## Al3NPSb(0 1 0) surface in Cm, thickness t = 7.3 Å
r2SCAN meta-GGA results
average distance from each atom to its closest neighbor: 2.068 Å
geometric slab thickness excluding atomic radii: 6.854 Å
minimum interatomic distance: 1.796 Å